Calculated properties

With r²SCAN+rVV10, we obtain for Tl2SeI2Br4 [I4/m] a formation enthalpy of -0.47 eV/atom. Calculations on Hf2Ge2SbTe [P4mm] with r2SCAN yield a formation enthalpy of -0.61 eV/atom. With r2SCAN, we obtain for MoNb6C6 [R-3] a formation enthalpy of -0.57 eV/atom. With r²SCAN+D4, we obtain for WLiSbO6 [Pbcn] a formation enthalpy of -2.04 eV/atom. With HSE06+D3, we obtain for KNO [C2/m] a formation enthalpy of -0.86 eV/atom. Calculations on NiVSb [P63/mmc] (NM calculation) with r2SCAN yield a formation enthalpy of -0.07 eV/atom. Calculations on Pb2Cd2TbNa3 [Fmm2] with r2SCAN yield a formation enthalpy of -0.29 eV/atom. Calculations on Sc3ErO6 [R3] with r2SCAN yield a formation enthalpy of -3.85 eV/atom. With r2SCAN, we obtain for RhSbTe [P213] a formation enthalpy of -0.56 eV/atom. With r²SCAN+rVV10, we obtain for Bi5Cd2Li5 [P4mm] a formation enthalpy of -0.29 eV/atom. Calculations on WPd2Cs2S4 [C222] with r²SCAN+rVV10 yield a formation enthalpy of -0.93 eV/atom. With r2SCAN, we obtain for Lu2IrSiTe [P63/mmc] a formation enthalpy of -1.24 eV/atom. Calculations on SrCaO2 [R-3m] with r²SCAN+rVV10 yield a formation enthalpy of -3.13 eV/atom. Calculations on K2(HTeO3)2·H2O [P21] (NM calculation) with r²SCAN+rVV10 yield a formation enthalpy of -1.30 eV/atom. Calculations on CuZrSiP [P4/nmm] with r²SCAN+rVV10 yield a formation enthalpy of -0.81 eV/atom. Calculations on BeCsH3 [Pnma] with r²SCAN+rVV10 yield a formation enthalpy of -0.32 eV/atom.